## TiN(111), with a full layer of NH in the places of the next N, reaction N-TiCl3* + NH2 → N-TiCl2(NH2)* + Cl (ligand's substitution by a radical; following N-H* + TiCl4 → N-TiCl3* + HCl; the grafted Ti is bonded to one N and two NH of the surface), 0.93 nm² cell
r²SCAN+rVV10 results
length of the new Ti-N bond in the product: 1.92 Å

## β-Si3N4(0001) with 6.0 NH2 and 6.0 NH per nm², reaction Al-N-H* + TiCl4 → Al-N-TiCl3* + HCl (next cycle's ligand exchange; following N-H* + AlMe3 → N-AlMe2* + CH4 and then N-AlMe2* + NH3 → N-AlMe(NH2)* + CH4 and then N-AlMe(NH2)* + NH3 → N-Al(NH2)2* + CH4; the grafted Al is bonded to one N and two NH2 of the surface), 1.50 nm² cell
r²SCAN+rVV10 results
length of the new Ti-N bond in the product: 1.81 Å